First-principles data

At the hybrid DFT (HSE06) level, a 2D sheet of trigonal Fe$_2$Ga$_2$S$_5$ (iron gallium sulfide) in P$\bar{3}$m1, no. 164 (1 layer) (remark: not the ground state; doubtful: it includes the strain energy of another functional's geometry) shows a formation energy from the elements of -0.78 eV per atom.

According to BEEF-vdW, the (110) facet of orthorhombic In$_2$NAs in Pmc2$_1$, no. 26 (10.1 Å film) has a CBM depth below vacuum of 4.72 eV.

At the PET-OMAD-S (machine-learned potential) level, the (110) facet of orthorhombic ZrTa$_3$Ga$_2$ intermetallic in Fmm2, no. 42 (4.5 Å film) shows a surface energy of 2.05 J m-2.

At the DFT (r2SCAN) level, V$_\text{Nb}^{×}$ (site 1 of 2) in monoclinic Nb$_6$O (niobium oxide) in C2/m, no. 12 (28-atom cell) shows an average DOS within approximately ±0.4 eV of the Fermi level of 0.805 states/eV per atom.

According to PBEsol+D3(BJ), the (010) facet of orthorhombic Au$_5$Ag intermetallic in Cmmm, no. 65 (12.4 Å film) has a work function φ of 4.92 eV.

According to PET-OMAD-S (machine-learned potential), the (100) facet of tetragonal ScSbTe in I4/mmm, no. 139 (8.3 Å film) has a surface energy of 0.60 J m-2.

According to DFT-PBEsol, a neutral Co-on-Y antisite in LaYCo2 in Amm2 (28-atom cell) has a mean outward displacement of first-shell atoms from the defect site of -0.128 Å and a maximum displacement of a host atom from its unrelaxed position of 0.519 Å.

At the DFT-PBEsol level, tetragonal La$_2$Mn$_3$ZnGe$_4$ (lanthanum manganese zinc germanide) in P$\bar{4}$m2, no. 115 shows an average DOS within approximately ±0.4 eV of the Fermi level of 0.608 states/eV per atom, a spin polarisation in the vicinity of the Fermi level of -27.41 % and a maximum local spin moment of 3.194 Bohr magnetons.

According to BLYP, Rh$_\text{Co}$ (site 2 of 2) in trigonal CaCo$_2$P$_2$ (calcium cobalt phosphide) in P3$_2$21, no. 154 (1 in 12) (remark: doubtful: it includes the strain energy of another functional's geometry) has a substitution energy E$_{sub}$ of -0.25 eV.

At the hybrid DFT (HSE06) level, the (100) facet of tetragonal CdHg$_4$Se$_2$Te$_3$ in I$\bar{4}$m2, no. 119 (4.5 Å film) shows a calculated E$_g$^dir of 1.807 eV.

According to hybrid DFT (HSE06), monoclinic ZrMoHfTaC$_2$N$_2$ in C2/m, no. 12 (remark: doubtful: it includes the strain energy of another functional's geometry) has a formation energy from the elements of -1.01 eV per atom.

At the N12 level, V$_\text{Ba}^{×}$ in tetragonal LiBaOH in P4/nmm, no. 129 (32-atom cell) (remark: doubtful: the moment doesn't fit the electron count, so bands are partly filled on this k-mesh) shows a total spin magnetic moment of the cell of 1.778 Bohr magnetons and a maximum local spin moment of 0.201 Bohr magnetons.

At the DFT (r2SCAN) level, orthorhombic Hf$_5$ZrVSb$_2$ (hafnium zirconium vanadium antimonide) in Amm2, no. 38 shows a longitudinal acoustic velocity (polycrystalline average) of 4.096 km s⁻¹, a transverse elastic wave velocity in the polycrystal of 2.172 km s⁻¹ and an elastic-constant Debye temperature T$_D$ of 261.0 K.

At the hybrid DFT (HSE06) level, Ga$_\text{Cd}$ (site 4 of 4) in monoclinic Cd$_4$HgSeTe$_4$ in Cm, no. 8 (1 in 12) shows a calculated widest DOS gap near the Fermi level E$_F$ of 0.551 eV and a calculated energy of the lowest unoccupied state relative to the highest occupied state of 0.000 eV.

At the N12-SX level, a film with its surfaces parallel to the (110) planes of K$_2$Li$_2$SnTe$_4$ (potassium lithium tin telluride) (about 9 Å thick (on the ordered crystal's own axes), with Se for the outermost Te) shows a calculated bandgap of 2.31 eV.

At the rMS-RPBEl level, hexagonal Pt$_2$Zn$_3$Sn$_2$ intermetallic in P6$_3$/mmc, no. 194 shows an average DOS within approximately ±0.4 eV of the Fermi level of 0.269 states/eV per atom.